Computed values

At the r²SCAN level, a ZrInAl2(212) slab (P4/mmm) shows an E_vac − EF of 4.15 eV.
According to r²SCAN, a Zr3Ir3SiB2(11-21) slab (P-62m) has a specific surface energy of 2.17 J m-2.
At the r²SCAN level, LiZnSnSbO6 (R3) shows a clamped-ion permittivity ε∞ computed with the r2SCAN functional of 4.05.
At the r2SCAN+rVV10 level, a Ba4Bi2Te(301) slab (I-42d) shows a specific surface energy of 0.64 J m-2.